Computed values

r2SCAN+rVV10 predicts that a C atom (bonded to 3 H and Si; one of 2 alike) of intact adsorbed SiMe2(NMe2)2 on bare Si₀.₅Ge₀.₅(100) slab with surface dimers buckled in a p(2 × 2) pattern (adsorbate coverage of 0.82 per nm²) (remark: one random arrangement of the alloy; at best metastable, as a reacted form is lower) has a bond distance R(C–H) of 1.09 Å, a bond distance R(C–Si) of 1.85 Å and a z coordinate relative to the highest non-hydrogen atom of the slab without adsorbate of 1.7 Å. r2SCAN+rVV10 gives a C atom (in C5H5Ni; bonded to H, 2 C and Ni; one of 5 alike) of the adsorbed product of the step O-H* + NiCp2 → O-Ni(C5H5)* + CpH on hydroxylated alpha-phase Al₂O₃ (0001) with 15.3 × 10¹⁴ bridging OH groups per cm² (adsorbate coverage of 0.73 per nm²) (remark: the product may have lower forms) a bond distance R(C–H) of 1.08 Å, a lower end of the C–C bond-length range of 1.42 Å, a max. C-C bond distance of 1.43 Å, a bond distance R(C–Ni) of 2.19 Å and a z coordinate relative to the highest non-hydrogen atom of the slab without adsorbate of 3.3 Å. r2SCAN+rVV10 predicts that a C atom (bonded to 3 H and C; one of 4 alike) of intact adsorbed Si(OEt)4 on clean (-111)-oriented monoclinic HfO₂ surface (adsorbate coverage of 0.76 per nm²) has a bond distance R(C–H) of 1.09 Å, a bond length d(C-C) of 1.51 Å and a z coordinate relative to the highest non-hydrogen atom of the slab without adsorbate of 2.4 Å. r2SCAN+rVV10 gives a C atom (in C3H9Si; bonded to 3 H and Si; C-Si 1.86 Å; one of 2 alike) of reacted SiMe3Cl (split into C3H9Si (on O) and Cl (on Ti)) on bare TiO₂ rutile (110) surface (adsorbate coverage of 0.87 per nm²) (remark: other products may be lower) a bond distance R(C–H) of 1.09 Å and a z coordinate relative to the highest non-hydrogen atom of the slab without adsorbate of 2.6 Å. r2SCAN+rVV10 predicts that a C atom (bonded to 3 H and Si; C-Si 1.88 Å) of intact adsorbed SiMe2(NMe2)2 on bare (010) face of beta-Ga₂O₃ (adsorbate coverage of 0.73 per nm²) (remark: the surface is metastable, as it has a lower form; at best metastable, as a reacted form is lower) has a bond distance R(C–H) of 1.09 Å and a z coordinate relative to the highest non-hydrogen atom of the slab without adsorbate of 4.4 Å. r2SCAN+rVV10 gives a C atom (in C7H17HfN2O2; bonded to 3 H and C; one of 2 alike) of the adsorbed product of the step O-Hf(NEtMe)3* + HCOOH → O-Hf(NEtMe)2(O2CH)* + HNEtMe (earlier: Hf(NEtMe)4 binds at O-H and loses NEtMe as HNEtMe) on α-cristobalite SiO₂(101) with 4.9 Q³ silanols/nm² (adsorbate coverage of 0.61 per nm²) (remark: the product may have lower forms) a bond distance R(C–H) of 1.09 Å, a bond length d(C-C) of 1.52 Å and a z coordinate relative to the highest non-hydrogen atom of the slab without adsorbate of 1.5 Å. r2SCAN+rVV10 predicts that a C atom (bonded to 2 H, O and C) of intact adsorbed EtOH on pristine (10-10)-oriented slab of wurtzite-phase ZnO (adsorbate coverage of 0.75 per nm²) has a bond distance R(C–H) of 1.09 Å, a bond distance R(C–O) of 1.44 Å, a bond length d(C-C) of 1.52 Å and a z coordinate relative to the highest non-hydrogen atom of the slab without adsorbate of 2.7 Å. r2SCAN+rVV10 gives a C atom (bonded to H, 2 C and Mg; one of 2 alike) of intact adsorbed MgCp2 on bare W(110) surface (adsorbate coverage of 0.88 per nm²) (remark: partly dissociated, with a bond stretched by over 18%) a bond distance R(C–H) of 1.09 Å, a lower end of the C–C bond-length range of 1.37 Å, a max. C-C bond distance of 1.47 Å, a bond distance R(C–Mg) of 2.25 Å and a z coordinate relative to the highest non-hydrogen atom of the slab without adsorbate of 3.5 Å.